PBEsol predicts that the (010) KCaBrI2 surface (P21/m) (9.1 Å film) has a surface energy of 0.20 J/m2.